Calculated properties

In3GaAs2Bi2 [P-4m2]
functional: PBE
volume: 33.1 Å^3/atom

InAlGe [P63/mmc]
functional: PBEsol
volume: 22.1 Å^3/atom

ZnMn2Se4 [Fd-3m]
functional: PET-OMat-S (machine-learned potential)
volume: 21.8 Å^3/atom

CdZn2SeTe2 [Cm]
functional: r²SCAN
volume: 28.5 Å^3/atom